First-principles data

BaLa8Ir4(110) surface (space group C2/m, No. 12), film 4.1 angstroms in thickness by DFT-r2SCAN (remark: doubtful: it includes the strain energy of another functional's geometry) => surface energy σ 0.9 J/m²
MgMn2O8 (space group P-3m1), sheet, 1 layer by r2SCAN+D3(BJ) (remark: doubtful) => electron band mass 5.16 mₑ